DFT results

Formula; Space group; System; Functional; Remark; Result
Ti2AlAg; P4/mmm; -; HSE12; doubtful: a missing or small moment may come from starting with too little spin, or none; "density of states within about 0.2 eV of the Fermi level 0.712 states/eV per atom; mean Fermi velocity 4.327 10⁵ m/s"
Cd2HgS2Se; P1; -; DFT-LDA; -; calculated band gap 0.50 eV
Ti-Pt-Al compound TiPt4Al; Cmmm; -; TM; doubtful: it includes the strain energy of another functional's geometry; formation energy -0.76 eV per atom
magnesium indium tin oxide MgIn2SnO6; R3; uniaxial [1-100] strain of +1%; r2SCAN meta-GGA; -; volume 12.0 Å³ per atom
cadmium zinc sulfide CdZn3S4; R3m; -; r2SCAN meta-GGA; -; static dielectric constant 8.8
titanium osmium germanide TiOs2Ge; Fm-3m; -; rSCAN; -; density of states within about 0.2 eV of the Fermi level 0.021 states/eV per atom
Mg2CdSe2Te; Cmc21; -3% uniaxial strain along [100], other dimensions held; WC; -; calculated band gap 1.85 eV
rubidium thallium niobium selenide RbTl2NbSe4; I-42m; at 2 GPa; HSE06 hybrid DFT; -; change in volume -9.146 %
Ta-Co-Ru compound Ta2Co3Ru3; Fmmm; -; optPBE-vdW; -; "transverse speed of sound in a polycrystal 3.053 km/s; elastic Debye temperature 425.4 K"
Na3TeO3F3; R3; at 12 GPa; HSE06 hybrid DFT; -; calculated smallest direct gap 5.292 eV
Sc-Pd-In compound ScPd2In2; P-3m1; -; DFT-LDA; -; formation energy -0.73 eV per atom
AgIn2AlF6; Fm-3m; -; DFT-LDA; -; formation energy -2.50 eV per atom